When chalcopyrite AgAlSe2 [I-42d] (-1.5% biaxial strain in the (110) plane) is calculated with PBE+D3(BJ) (remark: without LO-TO splitting), the highest Γ-point phonon frequency is 370 cm⁻¹. We ran SevenNet-l3i5 (machine-learned potential) on Ti3ZrSi4 [P2_1/m, No. 11] and found that its V/N is 15.7 A^3/atom. When LuPtIn2 [P4/mmm] is calculated with PET-OMat-S (machine-learned potential), the elastic modulus C44 is 37.17 GPa and the isotropic Poisson ratio (VRH) is 0.347. We ran PBEsol+D3(BJ)+U on CdZnTe2 [P-4m2, No. 115] ((001) biaxial strain, ε = +1.2%) and found that its lowest optical phonon frequency at Γ (imaginary shown as negative) is 38.91 cm⁻¹.